Computed values

DFT (r2SCAN) gives interstitial O paired with Mg substituting for Al in cubic Al (space group Fm-3m, #225) (108-site supercell, pair separation 4.39 Å, 1 common host neighbor, O coordinated by 4 Al) a minimum O-Al distance of 1.87 angstrom.
DFT (r2SCAN) gives interstitial oxygen at the Σ3 (111)[1-10] symmetric tilt grain boundary in RuAl with the CsCl structure (solute coverage 6.49 atoms/nm²) a shortest O–Al interatomic distance of 1.95 angstrom, a shortest O–Ru interatomic distance of 2.22 angstrom, a Bader partial charge on the O solute of -1.54 e and a GB expansion along the plane normal, referenced to the clean GB of 0.08 angstrom.
DFT (r2SCAN) gives the Ti-O pair (Ti on Al's site and interstitial O) in CuAl2 (space group I4/mcm) (θ phase structure, 96-site supercell, 3.96 Å apart, sharing no host neighbours, O beside 4 Al) a minimum O-Al distance of 1.89 angstrom.